Computed values

compound & symmetry & system & functional & remark & DFT-r2SCAN reaction barrier for H$_2$O dissociation from the adsorbed molecular precursor [eV] & r2SCAN saddle-point energy for H$_2$O dissociation [eV] \\
\hline
La3AsS3 & P213 & (100) surface & r2SCAN & on (100), O next to La, H to As and La & 0.36 & -0.72 \\